Calculated properties

the aqueous cleavage of the Si-C bond of SiF3-CH2Si(OH)3 (a cluster model of SiC or SiCO) by OH⁻, 3 further explicit waters, etchant at 1 mol/L, an alternative to the lowest path found, associative path | ωB97M-V/C-PCM//B3LYP-D4 (remark: this method missed its lab check) | Gibbs free energy of activation ΔG‡ at 25 °C for the greatest climb from the reactants or any previously reached minimum 146.8 kJ mol⁻¹